Computed values

r2SCAN gives BaCoPuS₃ (No. 63) a worst-axis ρ0λ of 856 ×10⁻¹⁶ Ω m² and a spin polarization of the current of 100 %.
r2SCAN gives Ag₂LaSr (No. 38) a worst-axis ρ0λ of 29.5 ×10⁻¹⁶ Ω m².
r2SCAN gives Nb₂Pd₆Pt (No. 12) a worst-axis ρ0λ of 24.9 ×10⁻¹⁶ Ω m².
r2SCAN predicts that LaSnYb (No. 139) has a worst-axis ρ0λ of 92.2 ×10⁻¹⁶ Ω m².